DFT results

Within HISS, a near-interfacial V_O defect (neighbor substitution: 2 Hf → 2 La) in the all-amorphous HfO$_2$/In$_2$O$_3$ heterostructure (a-HfO$_2$ side of interface 1, d = 5.4 Å) (remark: one site in one model; a metastable level in HSE06; the same calculation in HSE06 missed its lab check) is found to have a Fermi level above the amorphous In$_2$O$_3$ VBM at which charge states +2 and +1 have equal formation energy of 2.41 eV and a Fermi level above the amorphous In$_2$O$_3$ VBM at which charge states +1 and 0 have equal formation energy of 0.76 eV.

the gas-phase dissociative electron attachment e⁻ + MoO2(OMe)2 → MoO2(OMe) + OCH3⁻ was studied in r2SCAN-D4//ωB97X-D3(BJ) (remark: not checked against measurements), where its 0 K thermochemical threshold energy equals 2.73 eV.